According to DFT-r2SCAN, Zn4Pd5Nb in P4/mmm has a real part ε1 of the complex permittivity for 633 nm light of -9.5 and an imaginary dielectric function ε2(633 nm) of 15.